[r2SCAN+rVV10] borophosphosilicate glass with three B and two P to 14 Si (modelled as Si28B6P4O75), reaction B-O + HBr → B-Br + H-O of one molecule with one B-O bond, at one 1.36 Å bond picked as typical, with the attacked B bonded to 3 O, and the leaving O to 1 B and 1 Si at an angle of 137° to the bond, in the product (remark: the glass is a bond-switching model; the attacked bond doesn't fully break): Bader charge of the attacked B = 2.28 e, Bader charge of the leaving O = -1.54 e, Bader charge of the molecule's Br = -0.62 e, Bader charge of the transferred H = 0.68 e
[r2SCAN+rVV10] a-SiBCN (8 at.% H, Si28B24N54C8H10 supercell), reaction B-N + CH3OH → B-OCH3 + H-N of one molecule with one B-N bond, at one 1.46 Å bond picked for a low transition state, with the attacked B bonded to 2 N and 1 C, and the leaving N to 1 B and 2 Si at angles of 109° and 114° to the bond, at the transition state (remark: the glass is a bond-switching model; the attacked bond doesn't fully break): Bader charge of the attacked B = 2.15 e, Bader charge of the leaving N = -2.20 e, Bader charge of the molecule's O = -1.28 e, Bader charge of the transferred H = 0.57 e